Sr3Hf/a-HfO2 by r2SCAN with HSE06 band edges (remark: a learned potential made the glass; doubtful) => hole barrier 4.67 eV
antifluorite Mg2Si(111)/hexagonal ZnO(11-20) heterostructure by r2SCAN+rVV10 with HSE06 band edges => valence offset (film less substrate) 2.19 eV, conduction offset (film less substrate) 0.208 eV
cubic ZrO2(110)/tetragonal SrWO4(101) heterostructure by r2SCAN+rVV10 with HSE06 band edges => valence offset (film less substrate) 1.21 eV, conduction offset (film less substrate) 0.255 eV
pyrochlore Gd2Sn2O7(110)/fluorite CaF2(110) by r2SCAN+rVV10 => work of separation 1.13 J/m², shortest distance across 2.18 Å, interface dipole 0.684 eV
Pnma Ni2Si(101) on I4/mmm RbAgO(110) by r2SCAN+rVV10 with HSE06 band edges (remark: this method failed a lab check: a barrier's change between two metals on one substrate) => electron barrier 0.785 eV, hole barrier 2.10 eV
fcc Au(111)/tetragonal RbAgO(101) by r2SCAN+rVV10 (remark: this method failed a lab check: work of separation) => work of separation 0.772 J/m²
bcc Li(110)/monoclinic Ni3Sn4(100) by r2SCAN+rVV10 => shortest distance across 2.39 Å
vertical InOCl/Sb2Te3 heterostructure of monolayers by r2SCAN+rVV10 => binding energy 10.4 meV/Å², spacing 3.49 Å, interface dipole 0.0439 eV
rutile IrO2(110)/bcc W(100), lattice match 2 by r2SCAN+rVV10 => work of separation 5.36 J/m², shortest distance across 2.04 Å, contact potential 1.78 eV
ML WS2/TaN(110) by r2SCAN+rVV10 with HSE06 band edges (remark: this method failed a lab check: a barrier's change between two contacts, against spectra) => electron barrier 0.497 eV, hole barrier 1.57 eV
hexagonal MoSe2(0001)/hexagonal CdSe(0001)B heterostructure, lattice match 2 by r2SCAN+rVV10 with HSE06 band edges => valence offset (film less substrate) -0.0603 eV, conduction offset (film less substrate) -0.116 eV
trigonal TiTe2(0001) on a cubic MgS(100) substrate by r2SCAN+rVV10 with HSE06 band edges (remark: this method failed a lab check: a barrier's change between two metals on one substrate) => electron barrier 2.76 eV, hole barrier 1.08 eV